## gaseous WOCl4(C2H4), name: tetrachloro(ethylene)oxotungsten
r2SCAN-D4//ωB97X-D3(BJ) results
remark: not checked against measurements
VIE: 10.06 eV
IP_ad (cation rearranges during geometry optimization): 9.10 eV
vertical electron affinity: 2.98 eV
adiabatic electron affinity E_ea: 3.27 eV
anion vertical detachment energy: 3.42 eV

## gaseous SnH2Me, name: dihydrido(methyl)tin
r2SCAN-D4//ωB97X-D3(BJ) results
remark: not checked against measurements
VIE: 8.00 eV
adiabatic ionization energy: 7.22 eV
vertical electron affinity: 1.02 eV
adiabatic electron affinity E_ea: 1.67 eV
anion vertical detachment energy: 2.05 eV

## gaseous MoCp, name: (cyclopentadienyl)molybdenum
ωB97M-V//ωB97X-D3(BJ) results
VIE: 6.14 eV
adiabatic ionization energy: 5.75 eV

## gaseous RuF(NH2), name: amidofluororuthenium
PBE0-D3(BJ)//ωB97X-D3(BJ) results
remark: not checked against measurements
VIE: 8.81 eV
adiabatic ionization energy: 8.62 eV
vertical electron affinity: 1.34 eV
adiabatic electron affinity E_ea: 1.41 eV
anion vertical detachment energy: 1.55 eV

## gaseous GeMe3F, name: fluorotrimethylgermane
r2SCAN-D4//ωB97X-D3(BJ) results
remark: not checked against measurements
VIE: 10.16 eV
adiabatic ionization energy: 9.36 eV

## gaseous Pt(OAc)2, name: bis(acetato)platinum
B2GP-PLYP-D3(BJ)//ωB97X-D3(BJ) results
remark: not checked against measurements
VIE: 8.97 eV
adiabatic ionization energy: 8.80 eV
adiabatic electron affinity E_ea: 1.44 eV
anion vertical detachment energy: 3.61 eV

## gaseous CoOCl, name: chlorooxocobalt
B2GP-PLYP-D3(BJ)//ωB97X-D3(BJ) results
remark: not checked against measurements; the double hybrid and the other functionals disagree
VIE: 12.07 eV

## gaseous LaH(vinyl)2, name: hydridodivinyllanthanum
ωB97M-V//ωB97X-D3(BJ) results
remark: not checked against measurements
VIE: 8.50 eV
IP_ad (cation rearranges during geometry optimization): 5.05 eV
vertical electron affinity: 0.32 eV
adiabatic electron affinity E_ea: 0.43 eV
anion vertical detachment energy: 0.53 eV